According to r2SCAN meta-GGA, Gd$_2$Re$_2$B$_2$C in C2/m (remark: the magnetic order is undecided) has a magnetization M of 0.00 μB per atom.

According to r2SCAN+rVV10, Be(BF$_4$)F in P2$_1$ has a magnetization M of 0.00 μB per atom.

At the r2SCAN meta-GGA level, CsTaB2O6 in R3m shows a magnetization M of 0.00 μB per atom.

At the r2SCAN+rVV10 level, CsInH4 in I41/amd shows a magnetization M of 0.00 μB per atom.

According to r2SCAN meta-GGA, ScTa$_3$O$_6$ in P6$_3$22 has a magnetization M of 0.00 μB per atom.

According to r2SCAN+rVV10, Rb$_2$HfSe$_3$ in C2/c has a magnetization M of 0.00 μB per atom.

At the HSE06 hybrid DFT level, Mg3N2 in P-3m1 shows a magnetization M of 0.00 μB per atom.

At the optB86b-vdW level, Zn$_5$Te$_4$I$_2$ in P$\bar{4}$m2 shows a magnetization M of 0.00 μB per atom.

At the r2SCAN meta-GGA level, TlCdAsTe3 in Pc shows a magnetization M of 0.00 μB per atom.

At the DFT (PBEsol) level, RuBe$_2$Al in Fm$\bar{3}$m shows a magnetization M of 0.00 μB per atom.

According to DFT (PBEsol), Mg$_2$ZnGa in Fm$\bar{3}$m has a magnetization M of 0.00 μB per atom.

At the r2SCAN meta-GGA level, ThCu2Bi2 in P-3m1 shows a magnetization M of 0.00 μB per atom.

At the r2SCAN+rVV10 level, SrTe2Br in Cmcm shows a magnetization M of 0.00 μB per atom.

According to DFT (PBEsol), NaPd$_2$Sb in Fm$\bar{3}$m has a magnetization M of 0.00 μB per atom.

At the r2SCAN meta-GGA level, PdH in P3m1 shows a magnetization M of 0.00 μB per atom.

According to r2SCAN meta-GGA, KReO$_4$(CO$_2$) in C2 has a magnetization M of 0.00 μB per atom.

At the DFT (PBEsol) level, HfZr$_2$Zn in P4/mmm shows a magnetization M of 0.00 μB per atom.

According to r2SCAN+rVV10, RbMgI$_3$ in R$\bar{3}$ has a magnetization M of 0.00 μB per atom.

At the r2SCAN+rVV10 level, Nb3Te2 in I4/mmm shows a magnetization M of 0.00 μB per atom.

At the DFT (PBEsol) level, Y3CdO in Pm-3m shows a magnetization M of 0.00 μB per atom.

At the r2SCAN+rVV10 level, LiCaLaN$_2$ in P3m1 shows a magnetization M of 0.00 μB per atom.

According to r2SCAN+rVV10, Pb$_3$Zr$_2$N$_2$S$_2$ in P3m1 has a magnetization M of 0.00 μB per atom.

At the r2SCAN meta-GGA level, InO(OH) in Pmn21 shows a magnetization M of 0.00 μB per atom.

According to DFT (PBEsol), LuHfSbTe in R3m has a magnetization M of 0.00 μB per atom.

At the r2SCAN meta-GGA level, CuIn$_3$P$_2$S$_2$ in P$\bar{4}$m2 shows a magnetization M of 0.00 μB per atom.

According to r2SCAN+rVV10, La(HCO2)3 in R3m has a magnetization M of 0.00 μB per atom.

At the HSE06 hybrid DFT level, CaTiO$_3$ in R$\bar{3}$ shows a magnetization M of 0.00 μB per atom.

According to r2SCAN meta-GGA, Tm2KPS2 in P-3m1 (remark: 4f moments left out) has a magnetization M of 0.00 μB per atom.

According to r2SCAN meta-GGA, Pt2O3F2 in C2/c has a magnetization M of 0.00 μB per atom.

According to r2SCAN+rVV10, LiPO$_3$ in Pna2$_1$ has a magnetization M of 0.00 μB per atom.

At the r2SCAN+D4 level, SbSeI in Pnma shows a magnetization M of 0.00 μB per atom.

According to r2SCAN meta-GGA, Cs$_2$AgGeCl$_5$ in Ima2 has a magnetization M of 0.00 μB per atom.